Simulation summary

Within r2SCAN, Ga4As3Bi (space group Pmm2, #25) ((001)-plane biaxial strain: +1.5%) is found to have an a-axis lattice constant of 4.182 Å, a unit cell dimension b of 8.384 Å, a c lattice constant of 5.759 Å, a theoretical density of 5.860 g cm⁻³, an average nearest-neighbour interatomic distance of 2.506 Å and a minimum first-shell distance around As of 2.455 Å.
Measurements on CdTe (cubic, F-43m) find a density of 5.86 g/cm³. Within PBEsol, rock-salt cadmium telluride is found to have an a-axis lattice constant of 5.985 Å, a theoretical density of 7.436 g cm⁻³, an average nearest-neighbour interatomic distance of 2.993 Å and a shortest interatomic distance involving Cd of 2.993 Å.